Calculated properties

## tetragonal NbOBr3 (P-421m)
DFT-HSE06 results
computed smallest direct gap: 2.97 eV
computed band gap in the presence of spin-orbit coupling: 2.92 eV

## trigonal TcNpBaO6 (P312), 237Np Mössbauer parameters
DFT-r2SCAN results
δIS (Np, rel. to NpAl2): -55 mm/s

## orthorhombic InAg2Mg8 (Imm2)
DFT-r2SCAN results
number of electrons in occupied 4d states per Ag atom: 9.9
barycentre of the filled part of the Ag 4d band referenced to the Fermi energy: -5.46 eV
number of electrons in occupied 5s states per In atom: 1.7
barycentre of the filled part of the In 5s band referenced to the Fermi energy: -6.03 eV
number of electrons in occupied 5p states per In atom: 4.0
barycentre of the filled part of the In 5p band referenced to the Fermi energy: -2.53 eV

## tetragonal InZnY4 (P4/mmm)
DFT-r2SCAN results
number of electrons in occupied 4d states per Y atom: 2.1
barycentre of the filled part of the Y 4d band referenced to the Fermi energy: -1.26 eV
number of electrons in occupied 3d states per Zn atom: 9.9
barycentre of the filled part of the Zn 3d band referenced to the Fermi energy: -7.10 eV
number of electrons in occupied 5s states per In atom: 1.2
barycentre of the filled part of the In 5s band referenced to the Fermi energy: -5.68 eV

## orthorhombic PtPdW (Imm2)
DFT-r2SCAN results
closest Pd–Pt contact distance: 2.71 angstrom
closest W–Pd contact distance: 2.75 angstrom

## orthorhombic UNd2S5 (Pnma)
DFT-r2SCAN results
hole mass along the b-axis: 1.2 m0
hole effective mass along the c axis: 6.9 m0
a-axis hole effective mass: 26 m0

## tetragonal Al2ZnMg (I4/mmm)
DFT-r2SCAN results
Vzz(Mg): -0.46 ×10²¹ V/m²
asymmetry parameter η of the Mg EFG tensor: 0.00
size of the Mg NMR quadrupolar coupling CQ: 2.20 MHz
highest Mg NQR frequency: 0.659 MHz
Vzz(Zn): 0.46 ×10²¹ V/m²
asymmetry parameter η of the Zn EFG tensor: 0.00

## trigonal Ga2MnV3C2 (P3m1)
DFT-r2SCAN results
G: 120 GPa
Young modulus: 292 GPa
Poisson's ratio: 0.22
density: 6.57 g/cm³
bulk modulus of elasticity: 173 GPa
universal elastic anisotropy index: 0.09